Simulation summary

Q: What does r²SCAN+rVV10 give for the P21/c monoclinic phase of HfO2 with Sr dopants at 6.25% of cation sites and charge-neutralizing O vacancies at 3.12% of sites (film constrained in plane to the (111) net of the polar phase, biaxially strained by +2%, own lowest-energy orientation, alloy modeled by one Hf30Sr2O62 SQS) (remark: not checked against measurements)?
A: The computed Eg (counting any defect levels) is 3.94 eV.